Simulation summary

SiCl3 adsorbed on the Co (0001) facet / rev-vdW-DF2 / shortest bond from adsorbate Cl to surface Co 2.50 Å / shortest bond from adsorbate Si to surface Co 2.17 Å / longest Cl-Si bond length within the adsorbate 2.19 Å